Calculated properties

According to PBEsol, the (100) surface plane of SnPb₃Se₂Te₂ [C2/m] (film thickness 21.6 Å) has a valence band maximum below the vacuum level of 3.92 eV.
At the PBE+D3(BJ) level, an isolated sheet of 1T-tin(IV) selenide [P-3m1] (layer count 1) shows a valence band maximum below the vacuum level of 5.96 eV.
At the LDA level, an isolated sheet of ZrSn₃Se₈ [P-3m1] (layer count 1) shows a valence band maximum below the vacuum level of 6.15 eV.
In the lab, HgTe (F-43m) shows an ionisation energy of 5.5 eV (photoelectric threshold). According to PBE+D3(BJ), the (10-10) surface of HgTe [P3221] (15.1 Å film) has a valence band maximum below the vacuum level of 5.12 eV.
At the PBE level, the (10-10) surface plane of Ga₃ScAl₂N₆ [P31m] (film thickness 4.8 Å) shows a valence band maximum below the vacuum level of 5.64 eV.
According to HSE06@PBE, the (010) surface plane of ordered Sn₀.₅Si₀.₅O₂ [Cmmm] (film thickness 16.1 Å) has a valence band maximum below the vacuum level of 8.44 eV.
At the PBEsol level, the (010) surface plane of indium(I) iodide (InI) [Cmcm] (film thickness 6.2 Å) shows a valence band maximum below the vacuum level of 4.66 eV.
According to PBE, the (111) surface plane of potassium sulphide (K₂S) [Fm-3m] (film thickness 12.7 Å) has a valence band maximum below the vacuum level of 3.07 eV.
According to r2SCAN, the (001) surface plane of scheelite-type CaZnF₄ (film thickness 5.5 Å) has a valence band maximum below the vacuum level of 8.51 eV.
At the PBEsol level, the (001) surface plane of ordered Ge₀.₅Si₀.₅O₂ [P2₁] (film thickness 14.1 Å) shows a valence band maximum below the vacuum level of 8.08 eV.
According to HSE06, an isolated sheet of Zr₃S₄Se₂ has a valence band maximum below the vacuum level of 6.47 eV.
At the PBE level, the (001) surface plane of NaBiSe₂ [Fd-3m] (film thickness 6.0 Å) shows a valence band maximum below the vacuum level of 4.92 eV.
According to rSCAN, a sheet of PtPBr [P3m1] (2 layers) (remark: doubtful) has a valence band maximum below the vacuum level of 5.48 eV.
At the LDA level, the (010) surface plane of ordered Cd₀.₅Zn₀.₅Se [Pmc2₁] (film thickness 21.6 Å) shows a valence band maximum below the vacuum level of 5.60 eV.
At the r²SCAN+rVV10 level, the (100) surface plane of t-zirconium dioxide (film thickness 7.2 Å) shows a valence band maximum below the vacuum level of 6.18 eV.
At the PBE+D3(BJ) level, the (010) surface plane of ordered GaAs₀.₅P₀.₅ [Cm] (film thickness 17.6 Å) shows a valence band maximum below the vacuum level of 5.04 eV.
Measurements on CdSe (P63mc) find an ionisation energy of 6.65 eV. According to PBE, the (11-20) surface plane of wurtzite cadmium selenide [P6₃mc] (film thickness 8.6 Å) has a valence band maximum below the vacuum level of 5.80 eV.
At the PBE level, the (11-20) surface plane of ordered CdS₀.₈Se₀.₂ [R3m] (film thickness 8.5 Å) shows a valence band maximum below the vacuum level of 5.95 eV.
At the PBE+D3(BJ) level, a sheet of InS [P63/mmc] (1 layer) shows a valence band maximum below the vacuum level of 6.41 eV.
According to HSE06@PBE, a film with its surfaces parallel to the (110) planes of ordered K₀.₅Na₀.₅H (film thickness ~10 Å, {100}-oriented with respect to the parent cubic axes, Rb in place of the outermost K) has a valence band maximum below the vacuum level of 3.83 eV.
At the r2SCAN level, an isolated sheet of ordered W₀.₅Mo₀.₅S₀.₅Te₁.₅ [C2/m] (layer count 1) (remark: doubtful) shows a valence band maximum below the vacuum level of 4.79 eV.
At the PBE level, the (100) surface plane of tetragonal hafnia (film thickness 7.1 Å) shows a valence band maximum below the vacuum level of 5.71 eV.
According to LDA, a sheet of HfSeS [Cm] (1 layer) has a valence band maximum below the vacuum level of 6.10 eV.
At the HSE06@PBE level, an isolated sheet of ordered BiSbSe₀.₅Te₂.₅ [Pm] (layer count 1) (remark: doubtful) shows a valence band maximum below the vacuum level of 5.43 eV.